Calculated properties

formula; case; theory; remark; result
6-layer MoS₂ in the AbA/BcB/AbA/BcB/CaC/AbA stacking order; bottom-up stacking notation, uppercase anions; HSE06 on r2SCAN+rVV10 geometries; not checked against measurements; "average electrostatic potential at the atoms of layer 2 relative to those of layer 1 (layers numbered from the bottom) -42.2 mV; average electrostatic potential at the atoms of layer 3 relative to those of layer 2 (layers numbered from the bottom) 49.9 mV; average electrostatic potential at the atoms of layer 4 relative to those of layer 3 (layers numbered from the bottom) -51.0 mV; average electrostatic potential at the atoms of layer 5 relative to those of layer 4 (layers numbered from the bottom) -51.8 mV; average electrostatic potential at the atoms of layer 6 relative to those of layer 5 (layers numbered from the bottom) -56.8 mV"
(2×1)-reconstructed Ge(100) surface with one Ge–OH and one Ge–H per dimer, all Ge–OH on the same side of the row; "Cl atom (in ClH2Si; bonded to Si; accepting an H bond from O) of the adsorbed product of the step O-H* + SiH2Cl2 → O-SiH2Cl* + HCl, surface coverage 0.78 nm⁻²"; HSE06 ΔSCF on r2SCAN+rVV10 geometries; "its lab check passed, but had no case like this; the product may have lower forms"; Cl 2p3/2 core ionization energy (relative to the vacuum level of the surface with no adsorbate, calibrated using one experimental peak) 204.57 eV
second transition state in the aqueous cleavage of the In-O bond of In(OH)2(H2O)-OGa(OH)2(H2O) (a cluster model of an oxide of In, Ga, Zn or Sn, such as IGZO or ITO) by oxalic acid; "3 further explicit waters, etchant at 1 mol/L, a path on which the metal first binds the new group; at this point: In-O forms"; B3LYP-D4/C-PCM; -; "In(central)–O(leaving) bond length 2.181 Å; magnitude of the imaginary frequency ν‡ 68 cm⁻¹; r(In–O, forming) 3.252 Å; angle between the forming bond and the leaving-group bond 82 °"
bare (100) face of TiN; C atom (bonded to H and 2 C, and to Ti of the surface) of intact adsorbed MgCp2, surface coverage 0.86 nm⁻²; RPBE ΔSCF on r2SCAN+rVV10 geometries; "its lab check passed, but had no case like this; partly dissociated, with a bond stretched by over 18%"; C 1s core-level binding energy relative to EF (calibrated against one experimental peak) 284.76 eV
the reaction AlH3(N(CH3)3)* → AlH2(N(CH3)3)* + H* on Ru(0001) precovered with 5.9 Cl per nm²; 1.02 nm² cell; harmonic transition-state theory on r2SCAN+rVV10//rev-vdW-DF2; "the same calculation in rev-vdW-DF2 missed its lab check on clean surfaces' barriers; no saddle, as the path falls straight to the products; may be too fast, as any rise to the separated fragments isn't counted"; "log10 of the forward rate constant in s⁻¹ at 200 °C 11.9; log10 of the forward rate constant in s⁻¹ at 300 °C 12.0; log10 of the forward rate constant in s⁻¹ at 400 °C 12.0; log₁₀ of the reaction probability per gas-surface collision at 300 °C, without blocking by the layer 0.0"
silicon (111) surface, initially bare with a (2×2) adatom and rest-atom structure, with 2.6 × 10¹⁴ F atoms/cm² adsorbed; 1.53 nm² surface cell; r2SCAN+rVV10; a rebuilt layer, which a real surface needn't reach; "mean net atomic charge (Bader) of added F with 1 Si neighbors -0.88 e; ⟨d(F–Si)⟩ for added F bonded to 1 Si 1.609 Å"
α-cristobalite SiO₂(101) with 4.9 ≡Si-OH per nm² (one OH per surface Si bearing it); etch step (*O)3SiF + HF(g) + NH3(g) → (*O)2SiF2 + *OH + NH3(g) (HF breaking the Si-O back bond, with NH3 as the proton's relay), 1.63 nm² surface cell; ωB97M-V//r2SCAN+rVV10 with a CCSD(T) cluster correction; r2SCAN+rVV10 missed its lab check on barriers; "reaction barrier with respect to the adsorbed reactant 1.10 eV; ETS − E_separated reactants -0.26 eV; backward barrier from an intermediate 0.42 eV"
Ga-for-Si substitution near the interface of a-SiO₂ capping a-InGaZnO₄ (model 2); within a-SiO₂, 0.6 Å beyond interface 1, first shell of 4 O; DFT-HSE06; "one site in one model; this method missed its lab check"; "vertical trap level ET − EV(a-InGaZnO₄) for charge 0 → -1 2.38 eV; E_relax after vertical transition (0 → -1) 1.47 eV; mass-weighted atomic displacement on charge capture or emission, ΔQ (0/-1) 4.2 amu^½ Å"
zincblende Al₀.₇₅Sc₀.₂₅N with 2.08% of the cations replaced by Hf and 2.08% of the anions by C; stress-free, Al₃₅Sc₁₂HfCN₄₇ SQS supercell, one configuration; DFT-r2SCAN; not checked against measurements; unit-cell dimension a 4.513 Å
antipolar orthorhombic Hf₀.₅Zr₀.₅O₂ (space group Pbca) with substitutional lanthanum at 6.25% of cation sites, charge-compensating vacancies at 1.56% of O sites and uncompensated vacancies at another 1.56% of O sites; stress-free, Hf₁₅Zr₁₅La₂O₆₂ SQS supercell, one configuration; DFT-r2SCAN; not checked against measurements; "minimum pseudocubic lattice parameter 5.047 Å; intermediate pseudocubic lattice parameter 5.119 Å; largest pseudocubic lattice parameter 5.276 Å"
Ia-3 In₂O₃ containing 1.9×10²¹ Se atoms/cm³ in place of 6.25% of the In atoms; uncharged dopants in a regular array, each next to 6 oxygen atoms, r2SCAN lattice as before doping, point symmetry 1 at the dopant, SOC ignored; LAK on r2SCAN geometries; "not checked against measurements; another form is close in energy, and other methods may prefer it"; "Fermi velocity relative to that of the undoped band, corrected for supercell zone folding 0.88; fraction of spectral weight remaining in the unfolded band at the Fermi surface (FS) 83 %; projection of the band onto Se atoms at the Fermi surface 3.5 %; Fermi-surface band character from the original atom on the dopant site, before substitution 3.4 %"
gallium(III) nitride; zinc-on-gallium substitution next to a missing gallium atom (Zn_Ga–V_Ga), charge -1, spin 3/2, about C1 symmetry, nucleus: N with 3 Ga at 1.93 Å, 3.54 Å from the atom with the most spin; r2SCAN on HSE06 geometries; -; "¹⁴N quadrupole coupling constant e²qQ/h 3.33 MHz; Voronoi spin population of the atom 0.742 electrons"